First-principles data

At the r²SCAN+U, scaled to measurement level, hexagonal calcium fluosilicate (CaSiF6) [P63/m] shows a r²SCAN+U emission energy Eem of Mn²⁺ of 2.45 eV.

According to r²SCAN+U, scaled to measurement, Pb8Cd(BO3)6 [R-3] has a r²SCAN+U emission energy Eem of Mn²⁺ of 1.80 eV.